First-principles data

amorphous InGaZnO4 of low density (5.24 g/cm³), Zn atom (bonded to 5 O at 1.95 to 2.12 Å), defect-free, quenched sample 7
functional: LAK on r2SCAN geometries
remark: such values missed their lab check; a learned potential made the glass
⁶⁷Zn quadrupolar coupling constant C_Q: 9.6 MHz